Calculated properties

AlPtSi (F$\bar{4}$3m, #216); PET-MAD-S 1.6 (machine-learned potential); bulk modulus: 154 GPa
KMg$_{4}$SbBi$_{2}$ (P4/mmm, #123); PBEsol; volume: 30.7 Å³ per atom
Mo$_{6}$B$_{3}$C (Amm2, #38), -0.5% biaxial strain in the (001) plane; PBEsol; density of states within about 0.2 eV of the Fermi level: 0.494 states/eV per atom; energy relative to the unstrained cell: 0.693 meV/atom; mean in-plane stress, positive in tension: -2.031 GPa
GaIn$_{3}$As$_{2}$NSb (Cm, #8); HSE06 (remark: doubtful: it includes the strain energy of another functional's geometry); formation energy: 0.02 eV per atom
PtPdAgMg (Pmmm); PBEsol; bulk modulus: 150 GPa
GaAlInBP4 (Pm); DSH; theoretical band gap: 1.34 eV
ordered AlAs$_{0.8}$Sb$_{0.2}$ (I$\bar{4}$m2, #119); PBEsol; electron effective mass: 0.34 electron masses
HfSiO$_{4}$ (I4$_{1}$/amd, #141), -1% biaxial strain in the (100) plane; r2SCAN+SOC; energy relative to the unstrained cell: 3.967 meV/atom; mean in-plane stress, positive in tension: -6.016 GPa
VSe (P6$_{3}$/mmc, #194), +2% uniaxial strain along [0001]; MACE-MPA-0 (machine-learned potential) (remark: not the ground state); energy relative to the unstrained cell: 1.237 meV/atom; uniaxial stress, positive in tension: 1.133 GPa
Sc$_{6}$O (P$\bar{3}$1m, #162), at 2 GPa; r2SCAN; density of states within about 0.2 eV of the Fermi level: 1.400 states/eV per atom
InSbSSe$_{2}$ (P3m1, #156); HSE06+D3(BJ); volume: 24.0 Å³ per atom
Lu$_{2}$NBi (P4/nmm, #129); PBEsol; elastic constant C44: 20.99 GPa; Poisson's ratio (Hill average): 0.356
ordered AuIn$_{0.5}$Al$_{0.5}$Te$_{2}$ (I$\bar{4}$, #82); PBEsol; lowest optical phonon at the zone centre (negative if imaginary): 22.37 cm⁻¹; mean lattice thermal conductivity at 300 K: 0.628 W/(m K); lattice thermal conductivity across the c axis at 300 K: 0.646 W/(m K); lattice thermal conductivity along the c axis at 300 K: 0.593 W/(m K); mean lattice thermal conductivity at 300 K with a single isotope of each element: 0.628 W/(m K)
Al$_{2}$AuNb (P4/mmm, #123), +2% biaxial strain in the (100) plane, other dimensions held; PBEsol+DMFT; largest lasting moment of a d shell in the paramagnet: 0.110 μB; largest instantaneous moment of a d shell: 1.734 μB; mass enhancement of the quasiparticles: 1.105
GaPdSr (P$\bar{6}$m2, #187); vdW-DF3-opt1 (remark: doubtful: it includes the strain energy of another functional's geometry); formation energy: -0.67 eV per atom
NiCo$_{4}$Sc$_{5}$ (P4/mmm, #123); LDA (remark: doubtful: it includes the strain energy of another functional's geometry); formation energy: -0.40 eV per atom
RhNaCs$_{2}$F$_{6}$ (Fm$\bar{3}$m, #225), +3% biaxial strain in the (001) plane; CHGNet 0.3.0 (machine-learned potential); energy relative to the unstrained cell: 3.878 meV/atom; mean in-plane stress, positive in tension: 1.112 GPa
Bi$_{2}$ZrCa (R$\bar{3}$m, #166), -1.2% uniaxial strain along [1-100]; HSE06; theoretical band gap: 0.00 eV
Sn$_{2}$Pd (Fm$\bar{3}$m, #225); HSE06; density of states within about 0.2 eV of the Fermi level: 0.300 states/eV per atom; mean Fermi velocity: 12.05 10⁵ m/s
ZnBa$_{2}$O$_{2}$Cl$_{2}$ (C2/m, #12); HSE06; theoretical smallest direct gap: 5.735 eV
Pt$_{6}$Nb$_{2}$TaMg$_{3}$ (Cmmm, #65); SevenNet-l3i5 (machine-learned potential); formation energy: -0.73 eV per atom
MgY2Cd (P4mm); N12; density of states within about 0.2 eV of the Fermi level: 1.102 states/eV per atom; mean Fermi velocity: 3.315 10⁵ m/s
As$_{2}$O$_{3}$ (P31c, #159), at 10 GPa; HSE06; theoretical band gap: 3.45 eV; vs experiment: As2O3 (phase not stated) at ambient pressure: band gap 4.0 eV
Ca$_{2}$SeF$_{2}$ (I4/mmm, #139); r2SCAN; hole mass (harmonic mean over directions): 0.714 m_e
ordered Sc$_{0.5}$In$_{0.25}$Ga$_{0.25}$N (C2/m, #12); HSE06; theoretical smallest direct gap: 3.028 eV
Cs$_{2}$RbTeF (P4/mmm, #123); PBEsol; hole mass (harmonic mean over directions): 0.530 m_e; shear modulus (Hill average): 10.87 GPa; Young's modulus (Hill average): 27.38 GPa; elastic constant C11: 39.39 GPa; elastic constant C12: 7.42 GPa
ZnBiInS4 (Imma); PBEsol; bulk modulus: 70 GPa
Ga$_{3}$InNAs$_{3}$ (Pm, #6); TM; density of states within about 0.2 eV of the Fermi level: 0.044 states/eV per atom
Zr6InGa (Pm-3); r2SCAN; formation energy: -0.31 eV per atom
Cu$_{2}$Nb (I4/mmm, #139); r2SCAN (remark: without LO-TO splitting); highest zone-center phonon: 225 cm⁻¹
AlPSe4 (I-4); TASK (remark: doubtful); hole mass (harmonic mean over directions): 0.914 m_e
Al$_{5}$Ag$_{3}$ (P$\bar{6}$m2, #187); PET-OMat-S (machine-learned potential); lowest optical phonon at the zone centre (negative if imaginary): 27.68 cm⁻¹